| Compound | Case | Method | Remark | gas-phase mole fraction at the 1 Torr saturation temperature |
|---|---|---|---|---|
| gaseous Ga2(OSiMe3)2Cl4 in the saturated vapor over solid Ga2(OSiMe3)2Cl4 | hypothetical P21/c molecular crystal with 2 formula units in the primitive cell, packing taken from the Al analog | rev-vdW-DF2 | this method missed its lab check on differences between like compounds; melting and decomposition are ignored; this method overstates metal-organics' vapor pressures, on average over tenfold; this functional's sublimation energies depend on the pseudopotentials | 1 |